With DFT-r2SCAN, we obtain for Ir4Pt2AlCo5 (space group No. 139) (remark: doubtful) a bulk modulus of 238 GPa. With SevenNet-l3i5 (machine-learned potential), we obtain for BaPtTe (space group P63/mmc) a bulk modulus of 60 GPa.